We ran transition-state theory on optB88-vdW//r²SCAN+rVV10 (no better than guessing on published processes) on the initial uptake of bis(ethylcyclopentadienyl)ruthenium after the inhibitor ethanol (100 Pa; a full layer wherever it stays) on pristine Mo(110) against a methylated amorphous SiO2 model of SiOCH bearing 2.8 Si-CH3 and 1.4 OH groups per nm² (precursor gas at 10 Pa) (remark: r2SCAN+rVV10 missed its lab check on sticking probabilities; first steps on ideal surfaces, not a film's selectivity; one patch of a glass that a learned potential made; the limits are for a further step that takes 1 s or no time; the slab may have a lower form; this approach missed its lab check on selectivity; uptake on Mo(110) is rough; uptake on SiOCH is rough) and found that its lower bound on the uptake rate on Mo(110) relative to that on SiOCH at 150 °C, as log10 is 3.5 and its upper limit of the common logarithm of the uptake rate on Mo(110) divided by that on SiOCH, 150 °C is 7.2.